compound & symmetry & method & result \\
\hline
CsKZrO3 & C2/m & r2SCAN+rVV10 & net magnetic moment μ 0.00 μB per atom \\
Sc2OsIr & Fm-3m & r²SCAN & net magnetic moment μ 0.00 μB per atom \\
Ba5Nb2O10 & C2 & r²SCAN & formation energy -3.09 eV/atom \\
Al29Ga14In5N48 doped with oxygen & - & HSE (32% exact exchange) & mixing energy with respect to the strain-free binaries 57 meV per cation \\
LaAuGe & P6_3mc & PBE & calculated Eg 0.00 eV \\
BeCN2 & Pna2_1 & r²SCAN & mass density 3.32 g/cc; ΔE vs. competing phases 127 meV per atom; E_coh 5.72 eV/atom \\
CuGaSe2 with 10^19 lithium dopant atoms per cubic centimetre, synthesized at 700 °C with the anion share set to 1 and the copper share to 1 & - & VASP (PBEsol) & log₁₀(p/cm⁻³) 20.93; acceptor binding energy 0.0408 eV; base-10 logarithm of the compensating charge per cubic centimeter 19.16 \\
BaCuScTe3 & Cmcm & HSE06 & calculated minimum vertical gap between the valence and conduction bands 1.25 eV \\